Simulation summary

Formula & Symmetry & Case & Theory & Remark & Result \\
\hline
cubic ScFeGa$_{3}$ & Pm$\bar{3}$m & - & DFT-r2SCAN & - & average energy of a set of vacancies 0.57 eV \\
ε-NiIn & P6/mmm & (0001) surface & RPA, on RPBE's structures & - & E$_{ads}$^RPA(OH) -0.25 eV \\
tetragonal ordered Mg$_{0.25}$Cd$_{0.75}$Te & I$\bar{4}$2m & - & r²SCAN+rVV10 & - & shear elastic modulus 13 GPa; Young's modulus (Y) 36 GPa \\
FeB-type YPt & Pnma & - & DFT-r2SCAN & another defect is cheaper & E$_{form}$ of the lowest-energy stoichiometric antisite pair 5.69 eV \\
La31Cr & Pm-3m & - & DFT-PBEsol & - & site magnetic moment (max.) 3.91 Bohr magnetons; μ$_{0M}$ 0.00 T; abs(P(E$_{F}$)) 0.00 %; min(E$_{non}$-FM) − E$_{FM}$ -4 meV per magnetic atom \\
hexagonal Gd$_{2}$Sn & P6$_{3}$/mmc & - & DFT-r2SCAN & - & E$_{form}$ -0.75 eV per atom \\
Ca5DyFeTi5Si6O30 & P1 & neutral O vacancy, O-rich & r²SCAN+U & - & energy of formation 4.03 eV \\
hexagonal RaNiO$_{3}$ (10$\bar{1}$0) surface & P6$_{3}$/mmc & - & r²SCAN+U & - & cation-site H$_{2}$O adsorption energy -0.97 eV; cation-site NH$_{3}$ adsorption energy -0.60 eV; H$_{2}$O adsorption energy minus NH$_{3}$ adsorption energy on a metal/metalloid cation -0.38 eV \\
hexagonal Hf$_{5}$NiSb$_{3}$ & P6$_{3}$/mcm & - & r²SCAN+rVV10 & - & average volume per atom 19.7 Å3/atom \\
orthorhombic MgCd$_{2}$Se$_{2}$S & Cmc2$_{1}$ & - & r²SCAN+rVV10 & - & density 4.61 g/cm³; formation energy with respect to competing phases 42 meV atom⁻¹; cohesive energy (E$_{coh}$) 3.17 eV per atom \\
monoclinic Tl$_{3}$PbBi (20$\bar{1}$) surface & C2/m & - & r²SCAN+rVV10 & - & surface formation energy 0.43 J m-2 \\
Ag2Cr2O7 & P-1 & - & DFT-r2SCAN & - & incompressibility 44 GPa \\
cubic Dy$_{4}$Sb$_{3}$ & I$\bar{4}$3d & - & DFT-r2SCAN & - & H adsorption energy (r2SCAN) -1.285 eV; r²SCAN adsorption energy of CO -3.93 eV; r²SCAN adsorption energy difference ΔE_H − ΔE_CO 2.65 eV \\
chalcopyrite CuBSe$_{2}$ & - & - & DFT-HSE06 & - & computed min. direct gap 2.38 eV; density 5.68 g/cm³; formation energy with respect to competing phases -8 meV atom⁻¹ \\
monoclinic Pb$_{23}$TiSn$_{8}$Te$_{32}$ & Cm & - & r²SCAN+rVV10 & - & incompressibility 39 GPa \\
orthorhombic VSe$_{5}$ & Cmcm & - & r²SCAN+D4 & - & average volume per atom 24.1 Å3/atom \\
orthorhombic ZrTi$_{2}$O & Cmmm & - & r²SCAN+rVV10 & - & incompressibility 155 GPa \\
orthorhombic CaBi$_{2}$O(BO$_{3}$)$_{2}$ & Pnma & - & DFT-HSE06 & - & E$_{form}$ -2.12 eV per atom \\
Y8Si11 & Imm2 & interstitial F & DFT-r2SCAN & - & binding energy (BE) of one additional F atom 4.38 eV; relaxation volume of one F interstitial 7.2 Å3; change in total cell magnetisation on addition of one fluorine atom 0.00 Bohr magnetons \\
tetragonal indium orthovanadate (100) surface & I4$_{1}$/amd & - & DFT-r2SCAN & - & surface formation energy 0.50 J m-2 \\
tetragonal ordered CdSn$_{0.5}$Si$_{0.5}$As$_{2}$ & I$\bar{4}$ & - & HSEsol & - & computed bandgap energy 0.92 eV \\
trigonal ordered HgSe$_{0.2}$S$_{0.8}$ & P3m1 & - & r²SCAN+rVV10 & - & incompressibility 59 GPa \\
ErB2C2 & P4/mbm & - & DFT-r2SCAN & 4f moments left out & net magnetic moment μ 0.00 Bohr magnetons per atom \\
orthorhombic GdNi$_{4}$Al & Cmmm & - & DFT-r2SCAN & - & average volume per atom 13.9 Å3/atom \\